First-principles data

reaction CH2OH* → CH2* + OH* on Si/Ti-terminated C54-TiSi2(131) (axes a < b < c)
functional: harmonic transition-state theory on optB88-vdW//rev-vdW-DF2
remark: the same calculation in rev-vdW-DF2 missed its lab check on barriers
log₁₀ of the forward rate constant k_f (s⁻¹) at 200 °C: 9.4
log₁₀ of the forward rate constant k_f (s⁻¹) at 300 °C: 10.0
log₁₀ of the forward rate constant k_f (s⁻¹) at 400 °C: 10.5
log10 of the reverse reaction rate per site in s⁻¹ at unit coverages and 300 °C: -6.1